DFT results

[DFT-PBEsol] Cu3In2AlO6 (C2/m): Hill shear modulus = 46.72 GPa, Hill-averaged Young's modulus = 126.7 GPa, ν_H = 0.356, aggregate compressional wave velocity V_P = 5.863 km/s, polycrystalline transverse sound velocity = 2.775 km/s
[MACE-MPA-0 (machine-learned potential)] BeVMn (Ama2): Hill shear modulus = 75.63 GPa, Hill-averaged Young's modulus = 199.6 GPa, ν_H = 0.319, aggregate compressional wave velocity V_P = 6.937 km/s, polycrystalline transverse sound velocity = 3.575 km/s, θ_D from the mean sound velocity = 540.0 K
[SevenNet-l3i5 (machine-learned potential)] In4Al2PAs5 (Cm): Hill shear modulus = 25.75 GPa, Hill-averaged Young's modulus = 67.01 GPa, frequency of the highest optical mode at Γ in the computed cell = 372.2 cm^-1, ν_H = 0.301, hardness (Vickers, empirical estimate) = 3.888 GPa, aggregate compressional wave velocity V_P = 4.386 km/s
[rVV10] W2CrMoO12 (Cm): Hill shear modulus = 41.97 GPa, Hill-averaged Young's modulus = 101.8 GPa, frequency of the highest optical mode at Γ in the computed cell = 1032 cm^-1, ν_H = 0.213
[MACE-MPA-0 (machine-learned potential)] Ga6PN5 (#8): Hill shear modulus = 19.31 GPa, Hill-averaged Young's modulus = 50.92 GPa, frequency of the highest optical mode at Γ in the computed cell = 351.3 cm^-1, E_mix (ref. GaP and GaN, both R-3m) = 37.92 meV atom⁻¹
[PET-OMat-S (machine-learned potential)] MoCoSi (#216): Hill shear modulus = 66.33 GPa, Hill-averaged Young's modulus = 176.8 GPa, elastic tensor component C11 = 268.4 GPa, elastic tensor component C12 = 130.9 GPa, elastic tensor component C44 = 64.76 GPa
[SevenNet-0+D3(BJ) (machine-learned potential)] HfZrSn2S8 (Pm): Hill shear modulus = 20.80 GPa, Hill-averaged Young's modulus = 52.83 GPa, ν_H = 0.270
[MACE-MPA-0 (machine-learned potential)] ordered Sr0.75Ca0.25Mg2 (#156): Hill shear modulus = 16.24 GPa, Hill-averaged Young's modulus = 40.24 GPa, frequency of the highest optical mode at Γ in the computed cell = 230.8 cm^-1, E_mix (ref. CaMg2 and SrMg2, both P63/mmc) = 1.498 meV atom⁻¹, ν_H = 0.238, aggregate compressional wave velocity V_P = 4.590 km/s
[MACE-MPA-0 (machine-learned potential)] SnPb3CGe3 (#38): Hill shear modulus = 17.10 GPa, Hill-averaged Young's modulus = 46.05 GPa, frequency of the highest optical mode at Γ in the computed cell = 381.8 cm^-1, ν_H = 0.347, aggregate compressional wave velocity V_P = 3.162 km/s, polycrystalline transverse sound velocity = 1.531 km/s
[DFT-PBE] InGa3Sb4 (P-43m) (remark: doubtful: the k-mesh, or the interpolation on it, may be too coarse): Hill shear modulus = 17.38 GPa, Hill-averaged Young's modulus = 45.87 GPa, ν_H = 0.320, hardness (Vickers, empirical estimate) = 2.624 GPa, aggregate compressional wave velocity V_P = 3.510 km/s, polycrystalline transverse sound velocity = 1.807 km/s
[MACE-MPA-0 (machine-learned potential)] In3PAsSb (#156): Hill shear modulus = 18.85 GPa, Hill-averaged Young's modulus = 50.15 GPa, elastic tensor component C11 = 80.51 GPa, elastic tensor component C12 = 36.33 GPa, elastic tensor component C13 = 31.37 GPa, elastic tensor component C33 = 84.83 GPa
[MACE-MPA-0 (machine-learned potential)] Al3GaPAs2Sb (#8): Hill shear modulus = 32.19 GPa, Hill-averaged Young's modulus = 83.95 GPa, frequency of the highest optical mode at Γ in the computed cell = 371.1 cm^-1, E_mix (ref. Ga4PAs2Sb and Al4PAs2Sb, both Cm) = 2.805 meV atom⁻¹
[PET-MAD-S 1.6 (machine-learned potential)] ordered Sn0.25Si0.75C (#8): Hill shear modulus = 63.89 GPa, Hill-averaged Young's modulus = 169.1 GPa, frequency of the highest optical mode at Γ in the computed cell = 993.6 cm^-1, ν_H = 0.323, aggregate compressional wave velocity V_P = 7.487 km/s, polycrystalline transverse sound velocity = 3.826 km/s
[PET-MAD-S 1.6 (machine-learned potential)] InBPAs (P3m1): Hill shear modulus = 47.94 GPa, Hill-averaged Young's modulus = 120.7 GPa, elastic tensor component C11 = 137.4 GPa, elastic tensor component C12 = 47.49 GPa, elastic tensor component C13 = 41.58 GPa, elastic tensor component C33 = 231.4 GPa
[SevenNet-0 (machine-learned potential)] Ga3Al2As3Sb2 (#119): Hill shear modulus = 20.18 GPa, Hill-averaged Young's modulus = 53.41 GPa, elastic tensor component C11 = 80.02 GPa, elastic tensor component C12 = 29.45 GPa, elastic tensor component C13 = 40.27 GPa, elastic tensor component C33 = 73.49 GPa
[MACE-MPA-0 (machine-learned potential)] Mg5CdSe4S2 (#8): Hill shear modulus = 16.80 GPa, Hill-averaged Young's modulus = 45.08 GPa, frequency of the highest optical mode at Γ in the computed cell = 314.3 cm^-1, E_mix (ref. Cd3Se2S and Mg3Se2S, both Cmc21) = 4.868 meV atom⁻¹, ν_H = 0.342, aggregate compressional wave velocity V_P = 4.652 km/s
[DFT-PBEsol] Si3Ge2Sn (#44): Hill shear modulus = 48.40 GPa, Hill-averaged Young's modulus = 119.0 GPa, ν_H = 0.230, hardness (Vickers, empirical estimate) = 7.308 GPa, aggregate compressional wave velocity V_P = 5.747 km/s
[DFT-PBEsol] Sc2AlGaO6 (#146): Hill shear modulus = 87.45 GPa, Hill-averaged Young's modulus = 227.3 GPa, frequency of the highest optical mode at Γ in the computed cell = 664.9 cm^-1, E_mix (ref. ScAlO3 and ScGaO3, both R3c) = 4.618 meV atom⁻¹, ν_H = 0.300, aggregate compressional wave velocity V_P = 8.151 km/s
[DFT (LDA)] diamond cubic elemental silicon: Hill shear modulus = 61.54 GPa, Hill-averaged Young's modulus = 151.3 GPa, elastic tensor component C11 = 155.0 GPa, elastic tensor component C12 = 62.08 GPa, elastic tensor component C44 = 74.27 GPa, ν_H = 0.229 [lab value: shear modulus 68.1 GPa (Voigt average of single-crystal constants), Young's modulus 169 GPa (along cantilever length), C11 165.8 GPa (diamond cubic, single crystal, 298 K, p-type, 410 ohm cm), C12 63.9 GPa (cubic, single crystal, 298 K), C44 79.5 GPa (single crystal), Poisson's ratio 0.28 (diamond cubic, 300 K, (100) orientation)]
[PET-OMAD-S (machine-learned potential)] Sn2S3Se (R-3m): Hill shear modulus = 26.35 GPa, Hill-averaged Young's modulus = 64.66 GPa, elastic tensor component C11 = 79.36 GPa, elastic tensor component C12 = 21.35 GPa, elastic tensor component C13 = 16.99 GPa, elastic tensor component C33 = 85.54 GPa
[EAM (force field)] Al (Fm-3m): Hill shear modulus = 32.23 GPa, Hill-averaged Young's modulus = 85.38 GPa, elastic tensor component C11 = 116.6 GPa, elastic tensor component C12 = 63.19 GPa, elastic tensor component C44 = 36.56 GPa, ν_H = 0.324 [lab value: shear modulus 27.2 GPa (A1 (fcc), polycrystal), Young's modulus 70 GPa (thin rod), C11 108 GPa (fcc), C12 61.3 GPa (cubic, single crystal, 298 K), C44 28 GPa (single crystal, 300 K), Poisson's ratio 0.35 (refined aluminium)]
[SevenNet-0 (machine-learned potential)] Cd3F2BrCl3 (#42): Hill shear modulus = 8.12 GPa, Hill-averaged Young's modulus = 22.18 GPa, frequency of the highest optical mode at Γ in the computed cell = 430.1 cm^-1
[PET-OMAD-S (machine-learned potential)] ordered Al0.25Ga0.75Sb (#215): Hill shear modulus = 27.00 GPa, Hill-averaged Young's modulus = 68.28 GPa, E_mix (ref. GaSb and AlSb, both F-43m) = 2.857 meV atom⁻¹, ν_H = 0.265, hardness (Vickers, empirical estimate) = 4.076 GPa, aggregate compressional wave velocity V_P = 4.014 km/s
[PET-OMat-S (machine-learned potential)] WGeSi (#107): Hill shear modulus = 139.0 GPa, Hill-averaged Young's modulus = 335.1 GPa, elastic tensor component C11 = 328.0 GPa, elastic tensor component C12 = 137.4 GPa, elastic tensor component C13 = 91.40 GPa, elastic tensor component C33 = 410.2 GPa